Calculated properties

According to DFT-LDA, HfSTe in #156 has an average DOS within approximately ±0.2 eV of the Fermi level of 0.240 states/eV per atom and an average v_F of 4.008 10⁵ m/s. At the r2SCAN meta-GGA level, body-centered cubic Au shows an average DOS within approximately ±0.2 eV of the Fermi level of 0.279 states/eV per atom and an average v_F of 14.41 10⁵ m/s. At the rev-vdW-DF2 level, a (010) slab of BaGa₈Sc in #12 (4.6 Å film) (remark: doubtful) shows an average DOS within approximately ±0.2 eV of the Fermi level of 0.508 states/eV per atom. According to DFT (PBEsol), the (010) surface of TiTaMo2 in Imm2 (4.4 Å film) has an average DOS within approximately ±0.2 eV of the Fermi level of 1.361 states/eV per atom. According to r2SCAN meta-GGA, PdAg3 in P-6m2 has an average DOS within approximately ±0.2 eV of the Fermi level of 0.333 states/eV per atom and an average v_F of 9.271 10⁵ m/s. According to PW91, CGe₄PbSi₃Sn in #8 has an average DOS within approximately ±0.2 eV of the Fermi level of 0.138 states/eV per atom. At the DFT-LDA level, a (110) slab of anatase IrO₂ in #141 (8.2 Å film) shows an average DOS within approximately ±0.2 eV of the Fermi level of 0.634 states/eV per atom. At the DFT (PBE) level, the (100) surface of MgW in Cmmm (10.1 Å film) shows an average DOS within approximately ±0.2 eV of the Fermi level of 0.866 states/eV per atom.